First-principles data

Task: estimate the DFT (r2SCAN) result for Nb (Im-3m) (in shear on (123) along [11-1], other stresses relaxed) (remark: the structure may change to another form before the highest stress).
Answer: bond length d of the most stretched Nb–Nb pair at a shear strain of 17.5% 3.155 Å, bond length d of the most stretched Nb–Nb pair at a shear strain of 21% 3.204 Å, bond length d of the most stretched Nb–Nb pair at a shear strain of 24.5% 3.250 Å and bond length d of the most stretched Nb–Nb pair at a shear strain of 26.2% 3.268 Å